| Crystal | System | Functional | Remark | Apparent activation energy relative to the separated reactants [eV] |
|---|---|---|---|---|
| a-Al2O3 with an OH site density of 7.2 sites/nm² | reaction [C6H5S]* + MoCl5 → Cl* + [C6H5S]MoCl4 at a full inhibitor layer of benzenethiol (bound by PhSH + OH* → C6H5S* + H2O; 2.7 per nm²), 1.11 nm² cell | rev-vdW-DF2//r2SCAN+rVV10 | not checked against measurements; a higher saddle may lie on the way; a lower path may exist; one patch of a glass that a learned potential made; the slab has a lower form; the top may be a constrained point on the way into the layer | -0.41 |